{"compound": "baddeleyite-type hafnia", "system": "Rh at the Hf position (Rh_Hf), net magnetization 1 μB (q = -4), 0 μB (q = -5)", "method": "HSE06", "remark": "one charge is never the lowest (negative U); such barriers missed their lab check, and real ones can be far lower", "electron capture barrier Eb (classical, CCD, initial charge state q = -4) [eV]": 0.09, "ΔEb for e⁻ capture (Marcus), initial charge state -4 [eV]": 0.06}